First-principles data

Sc2WO6 (Pnma) was studied in DFT (r2SCAN), where its calculated band gap equals 3.35 eV. SrZnSn2O6 (R3, no. 146) was studied in hybrid DFT (HSE06), where its calculated band gap equals 4.34 eV. Within hybrid DFT (HSE06), KNaTeO3 (R3c) is found to have a calculated band gap of 4.99 eV. Within hybrid DFT (HSE06), Ba2LaAg5S6 (C2/m, no. 12) is found to have a calculated band gap of 2.25 eV. GaSe (P3m1, no. 156) was studied in hybrid DFT (HSE06), where its calculated band gap equals 1.79 eV. In experiments on GaSe (ε, P-6m2), the band gap is 1.97 eV (single crystal, indirect, optical absorption). Within DFT (r2SCAN), NiGaGe (F-43m, no. 216) is found to have a calculated band gap of 0.00 eV. Within DFT (r2SCAN), NaGaAl (P4/nmm, no. 129) is found to have a calculated band gap of 0.00 eV. SrPd2H3 (Immm, no. 71) (nonmagnetic calculation) was studied in DFT (r2SCAN), where its calculated band gap equals 0.00 eV.